First-principles data

Calculations on a neutral bromine vacancy in La5Sb3Br in P6_3/mcm, #193 (periodic cell with 36 atoms) with r²SCAN yield a density of states within about 0.4 eV of the Fermi energy of 0.797 states/eV per atom.